Simulation summary

The 15 O atoms (those within 4 Å of the defect) at an O vacancy holding one H (charge +1; as H on metal; the missing O was bonded to 1 In, 1 Ga and 2 Zn; nearest metals Ga at 1.9 Å, In at 2.3 Å, Zn at 2.6 Å, Zn at 3.1 Å and In at 3.6 Å) in InGaZnO4 (amorphous) was studied in r2SCAN meta-GGA (remark: not checked against measurements; a learned potential made the glass; includes a lasting rearrangement of the glass; without the cell's charged background, about 0.2 eV higher per unit of positive charge), where its mean O 1s ΔBE (initial state, same atoms, defective minus defect-free) equals -0.05 eV.